{"compound": "H-passivated Si(001)-(2×1) with −1.5% biaxial in-plane strain", "system": "reaction BH3(g) + H* → BH2* + H2(g) (exchange with a surface group; the two bonds swap partners) at a surface Si atom, 2.29 nm² cell", "method": "r2SCAN+rVV10", "length of the new B-Si bond in the product [Å]": 1.92}
{"compound": "non-crystalline SiO2", "system": "one Ne atom, at one cell's lowest site, centred 2.82 Å from the nearest atom of the undisturbed glass, closest contact Ne to O 2.84 Å, at rest", "method": "r2SCAN+rVV10", "remark": "a learned potential made the glass", "Bader charge of Ne [e]": -0.02, "largest displacement of an atom of the glass [Å]": 0.02, "strain energy of the glass [eV]": 0.00}
{"compound": "isolated neutral Fe–Y atom pair", "system": "lowest electronic state found, head-on collision, by centre-of-mass energy", "method": "scalar-relativistic r2SCAN", "remark": "not checked against measurements", "distance of closest approach (at 1000 eV) [Å]": 0.586, "distance of closest approach (at 3000 eV) [Å]": 0.4067}
{"compound": "(010)-oriented 180° domain boundary in polar orthorhombic ZrO2, space group Pca2_1", "system": "with the tetragonal pattern reversed and the polar layers in register, which is locally Pbca, at -1% biaxial strain across the polar axis", "method": "r2SCAN+rVV10", "mean bond length of Zr (inside a domain) [Å]": 2.151, "mean bond length of Zr (at the wall) [Å]": 2.149, "mean bond length of Zr (at the moving wall's transition state) [Å]": 2.187}
{"compound": "non-polar Pbcn phase of HfO2 with 6.25% of the cations replaced by Mg and 3.12% of the O sites vacant for charge compensation", "system": "stress-free, one quasi-random Hf30Mg2O62 cell", "method": "HSE06 on r2SCAN+rVV10 geometries", "remark": "not checked against measurements", "energy relative to the polar Pca21 phase [meV per formula unit]": 41.6}
{"compound": "A-type La2O3", "system": "Zn_La center, net spin 2 μB at charge +1 and 1 μB at charge 0", "method": "HISS", "remark": "the same atoms are lower as another defect; the host also self-traps holes; such values missed their lab check", "vertical emission energy if radiative (hole capture at charge 0) [eV]": 0.08, "vertical photoionization energy (hole release from charge +1) [eV]": 2.43}
{"compound": "(0001) face of GaN with three quarters of its outermost gallium atoms bound to OH and the remainder to H2O", "system": "Mo atom (in ClMoO2; bonded to 2 O and Cl, and to 3 O of the surface) of the adsorbed product of the step O-H* + MoO2Cl2 → O-MoO2Cl* + HCl, coverage 0.95 per nm²", "method": "r2SCAN+rVV10", "remark": "the slab has an unscreened polarization field; the surface is metastable, as it has a lower form; the product may have lower forms", "shortest bond length Mo-O [Å]": 1.69, "longest bond length Mo-O [Å]": 1.72, "bond length Mo-Cl [Å]": 2.41, "shortest bond length Mo-O (to the surface) [Å]": 1.84, "longest bond length Mo-O (to the surface) [Å]": 2.45, "height above the adsorbate-free surface's top heavy atom [Å]": 1.3}
{"compound": "amorphous oxide with a metal composition of In:Ga:Zn = 1:3:6", "system": "O atom (bonded to 1 In and 2 Ga; 3.02 Å from the defect) at an O vacancy (charge 0; the missing O was bonded to 1 Ga and 2 Zn; nearest metals Zn at 1.6 Å, Ga at 1.6 Å, Zn at 2.2 Å, Zn at 2.6 Å and Ga at 3.3 Å)", "method": "r²SCAN", "remark": "not checked against measurements; a learned potential made the glass; with the core hole its sign may differ", "initial-state O 1s binding-energy shift (relative to its element's mean in the defect-free film) [eV]": 0.26, "initial-state O 1s binding-energy shift (relative to the same atom without the defect) [eV]": -0.29}
{"compound": "otherwise H-covered Si(001)-2×1, with its top three layers of Ge", "system": "reaction Cl* + H* → HCl(g) (recombinative desorption; both atoms leave one Ge atom) with both atoms from the first of two neighbouring top atoms that aren't dimerised (GeH-Cl and GeH-H), 2.36 nm² cell", "method": "transition-state theory on HSE06-D3(BJ)//r2SCAN+rVV10", "remark": "r2SCAN+rVV10 missed its lab check on barriers", "log10 of the rate constant of crossing the barrier in s⁻¹ (400 °C)": -0.2, "log10 of the rate constant of crossing the barrier in s⁻¹ (600 °C)": 3.1, "log10 of the rate constant of crossing the barrier in s⁻¹ (800 °C)": 5.1, "log10 of the rate constant of crossing the barrier in s⁻¹ (1000 °C)": 6.5}
{"compound": "gaseous Ir(acac)(CO)⁻", "system": "doublet, anion of: (acetylacetonato)(carbonyl)iridium", "method": "ωB97X-D3(BJ)", "zero-point energy [eV]": 3.279}
{"compound": "monoclinic (P21/c) HfO2 with Mg on 3.12% of the cation sites and compensating vacancies on 1.56% of the O sites", "system": "stress-free, one quasi-random Hf31MgO63 cell", "method": "r2SCAN+rVV10", "mean static permittivity (at fixed strain)": 17.0, "lowest principal static permittivity (at fixed strain)": 14.1, "middle principal static permittivity (at fixed strain)": 17.7, "highest principal static permittivity (at fixed strain)": 19.1}
{"compound": "dissociation of AuF⁻ into Au and F⁻ in the gas phase", "method": "ωB97M-V//ωB97X-D3(BJ)", "remark": "not checked against measurements", "dissociation energy at 0 K [eV]": 1.77}
{"compound": "Ru adatom on hcp Ru(10-11)", "system": "in a larger cell of 144 sites, ideal cut, lowest-energy termination", "method": "r²SCAN", "remark": "not checked against measurements; uses lower magnetic states in which it wasn't relaxed", "formation energy (against the bulk) [eV]": 0.81}
{"compound": "Ru(0001) surface covered by disordered RuO2 with 3.8 OH/nm² (Ru native-oxide model)", "system": "reaction O-H* + Hf(NMe2)4 → O-Hf(NMe2)3* + HNMe2 (Hf(NMe2)4 = tetrakis(dimethylamido)hafnium) at a full inhibitor layer of acetic acid (bound by AcOH + OH* → C2H3O2* + H2O; 3.8 per nm²), less one molecule per cell,, 1.57 nm² cell", "method": "optB88-vdW//r2SCAN+rVV10", "remark": "not checked against measurements; from a constrained structure, not a true saddle; its electronic state is in doubt; one patch of a glass that a learned potential made; other bonds change too; the reference layer relaxed to a lower form", "transition-state energy (relative to the separated reactants) [eV]": -2.42, "shift of the transition-state energy by the inhibitor (inhibited less uninhibited surface, each at its best site) [eV]": 0.80}
{"compound": "conversion of [Co(H2O)6]²⁺ to dissolved [Co(C4H5NO4)(H2O)3] in water with uptake of one C4H5NO4²⁻ and loss of 3 H2O", "system": "ligand, in any protonation state: iminodiacetate", "method": "ωB97M-V/SMD//B3LYP-D4 with 12 explicit outer waters", "remark": "this method missed its lab check; the method's mean absolute error on like measurements is 1.8 log units; a structure keeps a stray imaginary mode", "log10 of the binding constant at 25 °C": 13.3, "standard Gibbs energy of reaction at 25 °C [kJ/mol]": -75.9}
{"compound": "ε-Au3In", "system": "with the a axis shorter than b", "method": "RPBE", "remark": "not checked against measurements", "Fermi surface area summed over both spins [Å⁻²]": 31.7, "mean Fermi velocity [×10⁵ m/s]": 12.5, "density of states at the Fermi level [states/(eV atom)]": 0.319}
{"compound": "the gas-phase dissociation OsOF3 → OsOF2 + F", "method": "B2GP-PLYP-D3(BJ)//ωB97X-D3(BJ)", "remark": "not checked against measurements", "bond dissociation energy at 0 K [eV]": 3.50}
{"compound": "gas-phase reaction InEt → In + Et", "method": "PBE0-D3(BJ)", "In-C distance to the leaving ligand in the reactant [Å]": 2.249, "total Wiberg-Mayer bond order to the leaving ligand": 0.85, "relaxed force constant of the bond that breaks [N/m]": 137, "Bader charge on the leaving ligand in the reactant [e]": -0.50, "electronic dissociation energy to unrelaxed fragments [kJ/mol]": 240}
{"compound": "surface reaction NH3_ads → NH2_ads + H_ads on Rh(111) with 6.0 × 10¹⁴ cm⁻² of preadsorbed N", "system": "1.01 nm² cell", "method": "rev-vdW-DF2", "remark": "the layer has a lower arrangement that the search missed", "N-H distance in the transition state (breaking bond) [Å]": 1.75, "magnitude of the transition state's imaginary frequency (rigid slab) [cm-1]": 810, "net Bader charge on the adsorbate in the transition state [e]": -0.11, "zero-point correction to the forward barrier [eV]": -0.29}
{"compound": "substitutional Si on the Ta site in amorphous Ta75Si25", "system": "mean over sites", "method": "r²SCAN", "remark": "not checked against measurements; a learned potential made the glass; sites were chosen for an easy hop of the host's atom", "binding energy to a neighbouring Ta vacancy (positive if they attract) [eV]": 0.10, "barrier to hop into a neighbouring Ta vacancy [eV]": 0.44, "activation energy of the vacancy hop relative to Ta's own (barrier difference less binding) [eV]": -0.05}
{"compound": "interstitial hydrogen in amorphous InGaZnO4 quenched at 270 K/ps", "system": "168-atom sample no. 4, Fermi level at the conduction band minimum, against ½H2", "method": "HSE", "remark": "a learned potential made the glass; not checked against measurements; includes a lasting rearrangement of the glass", "formation energy at the most stable site (charge -1, as a hydroxyl beside two trapped electrons) [eV]": -0.58}
{"compound": "acid ionization of [Ga(NH2OH)(H2O)5]³⁺ in water to H⁺ and the conjugate base [Ga(NH2OH)(OH)(H2O)4]²⁺", "system": "ligand, in any protonation state: hydroxylamine", "method": "ωB97M-V/SMD//B3LYP-D4 with no outer waters and a literature proton hydration energy", "remark": "this method missed its lab check; the method's mean absolute error on like measurements is 4.1 log units", "pKa at 25 °C": -4.6, "standard Gibbs energy of reaction at 25 °C [kJ/mol]": -26.0}
{"compound": "4-atom Rh nucleus on a substrate-free MoS2 monolayer with one S vacancy for every 16 top S sites", "system": "unreacted with the surface", "method": "rev-vdW-DF2", "remark": "the same calculation in r2SCAN+rVV10 missed its lab check; rests on an intact structure that is metastable against reacting with the surface", "energy of the heaped or upright form less the flat-lying form [eV]": -0.02}
{"compound": "Ge-Ge bond cleavage by HF in the germanium cluster model Ge(OH)3-GeH3 in water", "system": "3 further explicit waters, etchant at 1 mol/L, an alternative to the lowest path found, associative path", "method": "ωB97M-V/SMD//B3LYP-D4", "remark": "this method missed its lab check; ωB97M-V's barriers for Ge and SiGe are far above those from measured etch rates", "Gibbs energy barrier at 25 °C (largest rise from the reactants or any minimum reached first) [kJ/mol]": 162.3}